| formula | symmetry | system | functional | computed band gap Eg [eV] | experiment |
|---|---|---|---|---|---|
| spinel GeSi2N4 | - | at 7.5 GPa | GLLB-SC | 5.22 | - |
| Fe3Sn | Immm | - | MVS | 0.00 | - |
| Ba2SrZnS4 | Cmmm | - | HSE06 | 2.19 | - |
| NaLi4NBr2 | R-3m | - | HSE06 | 2.53 | - |
| ScGaAl2N4 | Cm | -3% uniaxial strain along [001] | DD-RSH-CAM | 4.91 | - |
| InSi | Cmcm | - | r²SCAN | 0.00 | - |
| ordered Sn0.125Si0.875 | Pmm2 | cell parameters taken from GeSi7 | B1WC | 0.85 | - |
| V2O5 | Pmmn | cell parameters taken from Ta2O5 | HSE06 | 2.26 | unstrained V2O5 (Pmmn): band gap 2.34 eV |